Calculated properties

monoclinic La4C4S3O in #8 by r2SCAN+D3(BJ) → relative permittivity εr (electronic contribution, averaged over directions) 5.326, directionally averaged long-wavelength refractive index 2.308
monoclinic Zn2Mg2TeS3 in #8 by GGA-PBEsol (remark: doubtful) → relative permittivity εr (electronic contribution, averaged over directions) 5.688, directionally averaged long-wavelength refractive index 2.385
monoclinic Sc3YO8 in #8, under biaxial strain of +0.8% in the (010) plane by r2SCAN+D3(BJ)-ATM → relative permittivity εr (electronic contribution, averaged over directions) 4.330, directionally averaged long-wavelength refractive index 2.081
rhombohedral NbLaBa2O6 in #148, under biaxial strain of -0.8% in the (0001) plane by GAM → relative permittivity εr (electronic contribution, averaged over directions) 4.804, directionally averaged long-wavelength refractive index 2.192, refractive index difference ne − no -0.023